| Crystal | Case | Theory | Remark | EB(W 4f7/2) (EF = 0, calibrated to one experimental line) [eV] | Binding energy offset of the tungsten 4f7/2 photoemission peak from the substrate's own peak [eV] | ΔBE_initial(W 4f7/2) vs. substrate peak [eV] | W 4f7/2 final-state shift vs. the substrate line [eV] |
|---|---|---|---|---|---|---|---|
| clean (110) surface of tungsten | surface W atom (bonded to 10 W, and to 2 C of the adsorbate; 0.2 Å above the adsorbate-free surface's top heavy atom; one of 2 alike) beside intact adsorbed Mo(CO)6, surface concentration Γ = 0.88 nm⁻² | r²SCAN ΔSCF on r²SCAN+rVV10 geometries | its lab check passed, but had no case like this; at best metastable, as a reacted form is lower | 31.53 | 0.14 | 0.32 | -0.18 |